With PBEsol ΔSCF on r2SCAN+rVV10 geometries, we obtain for a surface Ir atom (bonded to 9 Ir, and to Br of the adsorbate; 1.2 Å below the adsorbate-free surface's top heavy atom; one of 2 alike) beside intact adsorbed SiBr4 on (111) surface of iridium with 25% of its fcc hollows occupied by oxygen in a 2×2 superstructure (surface coverage 0.98 nm⁻²) (remark: its lab check passed, but had no case like this; at best metastable, as a reacted form is lower) a core-level Ir 4f7/2 binding energy (from the Fermi level, calibrated to one measured line) of 60.48 eV and a core-level Ir 4f7/2 binding-energy shift (relative to the substrate's own line) of -0.33 eV.